First-principles data

Compound, Space group, Case, Functional, Remark, Result
rhombohedral BMoO3, R-3c, "temperature: 300, grain: 20", Boltzmann equation in r²SCAN+U, without scattering by spins, "directionally averaged κ_L at 300 K (BTE, r2SCAN+U) 37.59 W/mK; smallest principal value of the lattice thermal conductivity tensor at 300 K from the Boltzmann transport equation with r²SCAN+U 34.44 W/mK; ratio of maximum to minimum directional lattice thermal conductivity at 300 K from the Boltzmann transport equation with r2SCAN+U 1.14; mean phonon thermal conductivity κ_ph at 300 K and 20 nm grain size calculated using r2SCAN with a Hubbard U correction 9.1 W/mK"
triclinic Ge2H4Rb5, P-1, -, DFT (r2SCAN), -, E_f -0.12 eV/atom
tetragonal CrCu15In4S20, I-4, -, r²SCAN+rVV10, -, E_f -0.46 eV/atom
tetragonal GeRu4Sc2Ta, P4/mmm, element: Ge, "a learned potential, harmonic, on a structure that the potential relaxed and DFT didn't", -, "frequency of the softest zone-centre optic mode with a machine-learning interatomic potential (negative when imaginary) 127 cm^-1; maximum phonon frequency at Γ from a machine-learned interatomic potential (no NAC) 332 cm^-1; lowest vibrational wavenumber among modes that double the unit cell (machine-learned force field, negative when imaginary) 66 cm^-1; most negative phonon frequency (MLIP, 0 if no imaginary modes) 0 cm^-1; phonon ω_max (MLIP) 334 cm^-1; MLIP-predicted mean phonon wavenumber 192 cm^-1"
Cu7Be6, P4/m, -, DFT (r2SCAN), -, net magnetic moment μ 0.00 μ_B/atom
trigonal Re3TaTi2, P-3m1, -, DFT (r2SCAN), -, bulk modulus B 261 GPa
tetragonal Al2GeSb4Zn, I-42m, "temperature: 600, bands: hse06, carriers: electrons, doping: 19", phonons at Γ and the response to a field (r²SCAN), -, DC dielectric constant specified in the AMSET settings 14.7; effective polar-mode energy E_po 32 meV
triclinic Al2Au2Ba2O5Sr, P1, -, DFT (r2SCAN), -, computed smallest valence-to-conduction band separation at the same k-point 0.48 eV